We ran r2SCAN, static, by perturbation theory on monoclinic BiLaCaSrO6 [P21] and found that its powder average of the second-order non-linear coefficient d at zero frequency is 0.73 pm/V and its maximum static SHG coefficient for parallel polarizations is 1.05 pm/V.